non-crystalline InGaZnO4 formed by cooling at 3 kelvin per picosecond, In atom (bonded to 5 O; to 6 O without the defect; 2.15 Å from the defect) at an O vacancy (charge 0; the missing O was bonded to 1 In, 1 Ga and 2 Zn; nearest metals Ga at 1.5 Å, Zn at 1.5 Å, In at 2.2 Å, Zn at 2.5 Å and Zn at 3.6 Å) by DFT-r2SCAN (remark: not checked against measurements; a learned potential made the glass; with the core hole its sign may differ) → initial-state In 1s binding energy relative to the average for indium in the defect-free film 0.03 eV, In 1s binding energy shift in the initial-state approximation, relative to the same atom without the defect 0.43 eV
IrSn4 (I41/acd), r2SCAN structure by r2SCAN + Boltzmann transport with a constant mean free path (remark: this method missed its lab check; the bands' parts of the mean Hall coefficient nearly cancel, so unequal scattering could change even its sign) → single-band carrier concentration at 295 K from the absolute value of the mean RH 2.15 ×10²² cm⁻³, Hall mobility per nanometre of carrier mean free path (T = 295 K) 1.29 cm2/V·s
the gas-phase reaction [Mo(OH)5]2 → 2 Mo(OH)5 by ωB97M-V//PBE0-D3(BJ) (remark: not checked against measurements; a ground state's spin is unsure) → heat of dissociation at 298 K 80.5 kJ/mol, Gibbs free energy change of the reaction at 298 K and 1 bar 15 kJ/mol, Gibbs free energy change of the reaction at 500 K and 1 bar -30 kJ/mol, Gibbs free energy change of the reaction at 700 K and 1 bar -73 kJ/mol
the reaction Si3H8* → SiH3SiH2SiH2* + H* on Si-terminated C54-TiSi2(111) by optB88-vdW//rev-vdW-DF2 (remark: not checked against measurements) → energy change of the surface reaction, each species adsorbed on its own -0.34 eV
blue gold (AuIn2), single-crystalline, (001) top surface, in-plane current with I ⟂ [110], specularity parameter p = 0 at all surfaces by r2SCAN + a Boltzmann size-effect model (remark: not checked against measurements; its bulk resistivity comes from a calculation that missed its lab check) → resistivity of a 5 nm wide square wire at 295 K 31.6 μΩ cm, resistivity of a 10 nm wide square wire at 295 K 19.4 μΩ cm, resistivity of a 20 nm wide square wire at 295 K 13.3 μΩ cm
C on the N site at the 180° domain boundary on the (21-30) plane in wurtzite AlN, IDB* domain wall, kink-to-kink distance 2½ cells, step carried by the kinks already present, charge state q = -1, planar defect density of 1 per 82 Å² of wall by PBEsol on r2SCAN+rVV10 geometries (remark: not checked against measurements) → domain-wall motion barrier without the defect, for the same wall area 0.940 eV
zinc blende GeSi (F-43m), Sb(Si) defect, ordered approximant, net defect charge +1 e, 1×10²⁶ defects/m³, e-ph scattering omitted by HSE06 (partly with r2SCAN force constants) + T-matrix and Boltzmann transport (remark: the same calculation in r2SCAN missed its lab check on dopants that give free carriers; the real, disordered material conducts heat much less well) → phonon thermal conductivity at room temperature with the defect's mass mismatch but unchanged force constants 60.2 W m-1 K-1, lattice thermal conductivity at room temperature with defect scattering from force-constant changes only 108 W m-1 K-1
SiFCH3* dissociation to CH3* + SiF* on NiSi2(111)-Si by optB88-vdW//rev-vdW-DF2 (remark: not checked against measurements) → energy change of the surface reaction, each species adsorbed on its own -0.09 eV
4H-silicon carbide, O(i)–Ti(Si) pair, 4H polytype, charge 0, Cs symmetry, local vibrational mode: the 2nd highest of 2, in a phonon gap by PBEsol at r2SCAN's lattice (remark: its lab check passed, but had no case like this; the structure may be metastable in r2SCAN) → harmonic vibrational frequency 667 cm^-1
hydrogen-terminated Si(111) surface, reaction PH3(g) + H* → PH2* + H2(g) (exchange with a surface group; the two bonds swap partners) at a surface Si atom, cell cross-section 1.15 nm² parallel to the surface by rev-vdW-DF2//r2SCAN+rVV10 (remark: not checked against measurements) → barrier height referenced to the adsorbed state 1.98 eV, ETS relative to separated reactants 1.85 eV, reverse barrier from the adsorbed products 2.23 eV, overall reaction barrier, maximum energy rise from any state to a subsequent state, including product desorption 1.98 eV
gaseous ZnMe(CH2tBu), name: methyl(neopentyl)zinc by ωB97M-V//ωB97X-D3(BJ) → carbon 2p content of the orbital vacated by vertical electron removal 86 %, carbon 2s content of the orbital vacated by vertical electron removal 6 %, fraction of the orbital vacated by vertical ionization not spanned by the occupied free-atom shells 4 %, rms radius of the orbital vacated by ionization without geometry relaxation 2.2 Å
alpha-AlF3 (01-12), 5-fold coordinated site, ligand transfer F* + SiCl4 → Cl* + SiFCl3, which hands Cl to a top Al atom (originally bonded to 5 F), simulation cell with a 1.92 nm² cross-section parallel to the surface by ωB97M-V//r2SCAN+rVV10 (remark: not checked against measurements; the ligand ends on another atom) → ΔE_rxn (separated reactants → separated products) -0.21 eV, product desorption energy 0.43 eV
gaseous BClBr, name: bromochloroboron by ωB97M-V without VV10//ωB97X-D3(BJ) (remark: not checked against measurements) → mean static electronic polarisability 7.83 Å3
tantalum arsenide (TaAs) (I4_1md), self-supporting film (orientation (100), thickness 1.72 nm), 10-layer slab by RPBE on rescaled r2SCAN geometries (remark: not checked against measurements) → energy per atom relative to the bulk crystal at 0 K 0.261 eV per atom, surface excess energy based on nominal area at 0 K 2.03 J/m2
gas-phase dissociative ionization e⁻ + GaMe2(OAc) → GaMe2 + OAc⁺ (rearranged) + 2 e⁻ by ωB97M-V//ωB97X-D3(BJ) (remark: not checked against measurements) → thermochemical threshold at 0 K 12.68 eV
tetragonal (P42/nmc) Hf0.5Zr0.5O2 with Sr on 3.12% of the cation sites and compensating vacancies on 1.56% of the O sites, stress-free, one quasi-random Zr16Hf15SrO63 cell by r2SCAN+rVV10 (remark: the tetragonal cell is distorted, and is tetragonal only on average) → volume per cation 33.70 Å3
gas-phase dissociative electron attachment e⁻ + GeMe3I → GeMe3⁻ + I by PBE0-D3(BJ)//ωB97X-D3(BJ) (remark: not checked against measurements) → thermochemical threshold at 0 K 2.10 eV
gas-phase dissociation SnMe3(acac) → SnMe2(acac) + CH3, acac: acetylacetonato by ωB97M-V//ωB97X-D3(BJ) (remark: not checked against measurements) → bond cleavage energy at 0 K 2.85 eV
cyclo[C(CH3)(SiCl)CHCHCHCH] on Si-terminated PtSi(011) (axes b < a < c) by optB88-vdW//rev-vdW-DF2 (remark: the same calculation in rev-vdW-DF2 missed its lab check; the surface itself rearranges) → formation energy relative to CH4(g), SiH4(g), HCl(g) and H2(g) 3.80 eV
TaNiB2 (Pnma), relaxed using the r2SCAN functional, b the shortest axis and c the longest by LAK + Boltzmann transport with a constant mean free path (remark: the same calculation in r2SCAN missed its lab check; a component's sign depends on the scattering that is assumed; so anisotropic that a polycrystal's value can lie far from the mean) → ordinary Hall effect (OHE) coefficient in a weak a-axis magnetic field at 295 K (negative for electrons) 4.45 ×10⁻¹⁰ m³/C, ordinary low-field Hall coefficient RH for B ∥ b at 295 K (negative for electrons) 11.1 ×10⁻¹⁰ m³/C, RH (ordinary, B → 0, B ∥ c, T = 295 K, negative if electron-like) 0.662 ×10⁻¹⁰ m³/C, directional mean of the ordinary Hall coefficient for ωcτ ≪ 1 at 295 K (RH < 0 for electrons) 5.42 ×10⁻¹⁰ m³/C
gas-phase dissociative electron attachment e⁻ + Co(MeCp)(CO)2 → Co(CO)2⁻ + MeCp by ωB97M-V//ωB97X-D3(BJ) (remark: not checked against measurements; the double hybrid and the other functionals disagree; a ground state's spin is unsure; spin-contaminated) → thermochemical threshold at 0 K 2.62 eV
amorphous In2O3, In atom (bonded to 6 O; to 5 O without the defect; 3.42 Å from the defect) at interstitial H (charge -1; as H on metal; nearest metals In at 1.7 Å, In at 2.0 Å, In at 3.0 Å, In at 3.1 Å and In at 3.1 Å) by DFT-r2SCAN (remark: such values missed their lab check, which had only other elements; a learned potential made the glass; usually not the lowest form at this charge; includes a lasting rearrangement of the glass) → quadrupole coupling constant C_Q of ¹¹⁵In 215 MHz, EFG tensor asymmetry 0.63
substitutional Al on the Ru site of the Σ9(221)[1-10] symmetric tilt grain boundary in CsCl-type RuAl, boundary loaded with 1.25 solute atoms per nm² by RPBE (remark: not checked against measurements) → ΔE_seg, most stable site, referenced to the like site in bulk RuAl (negative for binding) -0.85 eV
molybdenite (molybdenum disulfide) (P6_3/mmc), Rh(Mo) defect, under the most favourable growth conditions for the dopant, Δμ_Rh = -1.17 eV and Δμ_Mo = -2.38 eV relative to the elemental phases by r2SCAN+rVV10 with HSE06 band edges (remark: not checked against measurements) → formation energy (charge +1, Fermi level at VBM) 2.49 eV, formation energy (charge 0, Fermi level at VBM) 2.86 eV, formation energy (charge -1, Fermi level at VBM) 3.65 eV, ΔHf (EF = E_VBM + Eg/2) 2.86 eV
gas-phase reaction Zr(OMe)3(OiPr) → ZrH(OMe)3 + Me2CO by transition-state theory on CCSD(T)//ωB97M-V (remark: not checked against measurements; the saddle lies below the separated products) → log10(k∞/s⁻¹) at 200 °C -8.5, log10(k∞/s⁻¹) at 300 °C -4.7, log10(k∞/s⁻¹) at 400 °C -2.0
organosilicate glass (SiCOH) with one methyl group to each Si (modelled as Si22C22O33H66), one triplet O2 molecule by PBE0-D3(BJ) on r2SCAN+rVV10 geometries (remark: not checked against measurements; the glass is a bond-switching model; the search can miss sites where the gas takes an electron or reacts; in some cells a lower path may be missing, or what the saddle joins is unconfirmed, or the barrier is only a lower bound for its path, or the top is approximate, as no saddle converged, or the gas only turns or shifts at the saddle, or one of the path's saddles is unconfirmed, so the barrier may be too low) → median permeation activation energy EP (5 cells, maximum along the most favorable pathway through the glass, measured from the free gas) 0.17 eV, median diffusion barrier over 5 cells (highest point on the lowest-barrier path through the glass, relative to the lowest-energy site) 0.32 eV
silver (Ag) (Fm-3m) by DFT-r2SCAN → unrelaxed bulk modulus (homogeneous strain, fixed internal coordinates) 104 GPa
β-gallium oxide (C2/m), H(i)–Va(O) pair, O site in a shell of 3 Ga, mean radius 1.91 Å, charge states +2 and +1 with net moments of 1 μB and 0 μB respectively, the +2 state being metastable by HISS + one-dimensional multiphonon theory with HSE06 coupling (remark: one charge is never the lowest (negative U); the pair isn't bound at some charges; the host also self-traps holes; the repulsion is overstated; such values missed their lab check badly, and real capture can be far faster) → direct NMP hole capture cross section, 300 K, charge state +1 1.4e-21 cm²
hydroxyl-terminated wurtzite ZnO(0001) with bridging OH at a surface density of 5.6 nm⁻², O atom (in C5H7O2; bonded to C, and to Zn of the surface; one of 2 alike) of reacted acetylacetone (enol) (split into C5H7O2 (on Zn) and H (on O)), surface concentration Γ = 0.92 nm⁻² by r2SCAN on r2SCAN+rVV10 geometries (remark: the slab has an unscreened polarization field; other products may be lower) → ground-state QTAIM charge of O -1.24 e, O Bader charge (core-hole state, incl. hole charge) -0.74 e, core-hole-induced increase in the adsorbate's Bader electron count (overestimates CT) 0.17, peak-to-peak variation of the initial-state oxygen 1s shift among like atoms 0.08 eV
amorphous SiO2 with 4.1 OH/nm², band of the O-H stretch of hydrogen-bonded OH bonded to Si (the higher in wavenumber of 2 such; 2 modes per cell), cell covering 1.5 square nanometres by HSE06-D3(BJ) (remark: one small patch, and a learned potential made the glass) → mean internuclear distance r of the bonds taking part in the stretch 0.968 Å
In-Ga-Zn oxide (amorphous, 10:1:1 metal atomic ratio), O atom (bonded to 2 In and 1 Ga; 2.76 Å from the defect) at an O vacancy holding one H (charge +1; as H on metal; the missing O was bonded to 3 In and 1 Zn; nearest metals In at 2.1 Å, In at 2.2 Å, Zn at 2.4 Å, In at 2.8 Å and In at 3.4 Å) by LAK on r2SCAN geometries (remark: such values missed their lab check; a learned potential made the glass) → electric quadrupole coupling constant C_Q of the O-17 nucleus 4.03 MHz
AbC BaC-stacked antiparallel heterobilayer of PtSe2 on ZrS2, sites labeled bottom to top, uppercase for anions and lowercase for cations, strained to the same lattice parameter by rev-vdW-DF2 (remark: not checked against measurements) → potential step (top vacuum minus bottom vacuum) -84.3 mV, rigid-layer shear (C) mode frequency 13.2 cm^-1, interlayer breathing mode frequency in the rigid-layer approximation 30.7 cm^-1